Calculated properties

Mg-site Nb (NbMg) in cubic magnesium monoxide in Fm$\bar{3}$m (in its lowest form at each charge) was studied in r2SCAN meta-GGA (remark: the supercell may bias an open shell's anisotropy; not checked against measurements), where its P$_{min}$ (q = +2, E$_F$ at VBM), lowest principal value of the elastic dipole tensor P$_{ij}$ (P > 0 for expansion) equals 7.6 eV, its elastic dipole P$_{mid}$ (intermediate eigenvalue, positive for outward expansion of the crystal), charge +2, E$_F$ = VBM equals 9.6 eV and its maximum principal elastic dipole, charge +2, E$_F$ − E$_{VBM}$ = 0 (positive for expansion) equals 9.6 eV.
Si-site P next to a missing Si atom (PSi–VSi) in 4H-carborundum in P6$_3$mc (in the lowest form on its migration path) was studied in HSE06 hybrid DFT (remark: a rival form or path lies close; not checked against measurements), where its P$_{min}$ (q = +1, E$_F$ at VBM), lowest principal value of the elastic dipole tensor P$_{ij}$ (P > 0 for expansion) equals -34.3 eV, its elastic dipole P$_{mid}$ (intermediate eigenvalue, positive for outward expansion of the crystal), charge +1, E$_F$ = VBM equals -5.6 eV and its maximum principal elastic dipole, charge +1, E$_F$ − E$_{VBM}$ = 0 (positive for expansion) equals -2.7 eV.
Within HSE06 hybrid DFT, B-site Mn (MnB) in zincblende boron nitride (in its lowest form at each charge) (remark: the spin is unsure; not checked against measurements) is found to have a P$_{min}$ (q = +1, E$_F$ at VBM), lowest principal value of the elastic dipole tensor P$_{ij}$ (P > 0 for expansion) of 19.9 eV, an elastic dipole P$_{mid}$ (intermediate eigenvalue, positive for outward expansion of the crystal), charge +1, E$_F$ = VBM of 19.9 eV and a maximum principal elastic dipole, charge +1, E$_F$ − E$_{VBM}$ = 0 (positive for expansion) of 23.1 eV.
Within r2SCAN meta-GGA, the vacancy (VRu) in hcp elemental ruthenium (in the lowest form on its migration path) (remark: the same calculation in PBEsol missed its lab check) is found to have an algebraically smallest eigenvalue of P$_{ij}$, the elastic dipole tensor (positive if the crystal expands) of -9.0 eV, an intermediate eigenvalue of the elastic dipole tensor (positive for lattice expansion) of -8.6 eV and a largest eigenvalue of the defect force-dipole tensor (positive when the defect expands the lattice) of -8.6 eV.
Y-site Cu (CuY) in cubic yttrium sesquioxide in Ia$\bar{3}$ (in its lowest form at each charge) was studied in DD-r²SCAN (remark: the supercell may bias an open shell's anisotropy; not checked against measurements), where its P$_{min}$ (q = 0), lowest principal value of the elastic dipole tensor P$_{ij}$ (P > 0 for expansion) equals -14.7 eV, its intermediate eigenvalue of the elastic dipole tensor in charge state 0 (positive for lattice expansion) equals -14.7 eV and its maximum eigenvalue of the elastic dipole tensor P$_{ij}$ for q = 0 (positive = expansive) equals -10.8 eV.
N-site C next to N-site O (CN–ON) in wurtzite aluminium nitride (in its lowest form at each charge) was studied in r2SCAN meta-GGA (remark: not checked against measurements), where its P$_{min}$ (q = 0), lowest principal value of the elastic dipole tensor P$_{ij}$ (P > 0 for expansion) equals 3.0 eV, its intermediate eigenvalue of the elastic dipole tensor in charge state 0 (positive for lattice expansion) equals 4.3 eV and its maximum eigenvalue of the elastic dipole tensor P$_{ij}$ for q = 0 (positive = expansive) equals 5.2 eV.
Within DD-r²SCAN, Au on Hf's site in monoclinic HfO2 in P21/c (in its lowest form at each charge) (remark: the supercell may bias an open shell's anisotropy; not checked against measurements) is found to have a P$_{min}$ (q = +2, E$_F$ at VBM), lowest principal value of the elastic dipole tensor P$_{ij}$ (P > 0 for expansion) of -9.2 eV, an elastic dipole P$_{mid}$ (intermediate eigenvalue, positive for outward expansion of the crystal), charge +2, E$_F$ = VBM of 4.3 eV and a maximum principal elastic dipole, charge +2, E$_F$ − E$_{VBM}$ = 0 (positive for expansion) of 5.4 eV.
Within DD-r²SCAN, Ga-site Au (AuGa) in alpha-gallium mononitride (in its lowest form at each charge) (remark: not checked against measurements) is found to have a P$_{min}$ (q = -1, E$_F$ at VBM), lowest principal value of the elastic dipole tensor P$_{ij}$ (P > 0 for expansion) of 9.9 eV, an elastic dipole P$_{mid}$ (intermediate eigenvalue, positive for outward expansion of the crystal), charge -1, E$_F$ = VBM of 11.9 eV and a maximum principal elastic dipole, charge -1, E$_F$ − E$_{VBM}$ = 0 (positive for expansion) of 11.9 eV.